First-principles data

* AlGa3Ca [I4mm, No. 107]: optB88-vdW density of states within about 0.4 eV of the Fermi energy 0.252 states/eV per atom
* TaScO4 [P2_1, No. 4]: PBEsol formation enthalpy -3.28 eV/atom
* Zn2Hg3Te5 [Imm2, No. 44], (100) face, 8.9 Å thick film: HSE12s (remark: doubtful: it includes the strain energy of another functional's geometry) specific surface energy 0.18 J/m^2
* Al2CuCr [P4/mmm, No. 123], neutral Cu-on-Al antisite, 32-atom simulation cell, with respect to the elemental phases: LDA (remark: doubtful: it includes the strain energy of another functional's geometry) E_form 0.83 eV
* Sn4ZnRu [I4/mcm, No. 140], neutral Sn vacancy defect, 24-atom simulation cell, with respect to the elemental phases: r2SCAN+SOC (remark: doubtful: it includes the strain energy of another functional's geometry) E_form 0.75 eV
* Sr2PdNi3Sn4 [P-4m2], neutral Sn interstitial, 30-atom cell, from the pure elements: PET-MAD-S 1.6 (machine-learned potential) E_form 1.76 eV
* Hf2YN3 [P-3m1, No. 164], (11-20) face, 6.5 Å thick film: HSE06 (remark: doubtful: it includes the strain energy of another functional's geometry) specific surface energy 2.66 J/m^2
* PdCs2SeTe [Cm, No. 8], Br on the Te site, 1 out of 7: PBEsol net spin magnetic moment per cell 0.985 μ_B, largest atomic spin magnetic moment 0.190 μ_B